Calculated properties

At the LDA level, AsS2 in P-3m1 (remark: doubtful: it includes the strain energy of another functional's geometry) shows an energy difference ΔE with respect to the P21 phase of 69.49 meV per atom.
At the vdW-DF3-opt2 level, orthorhombic AsOF in Pnma, #62 shows an energy difference ΔE with respect to the P21 phase of 20.17 meV per atom.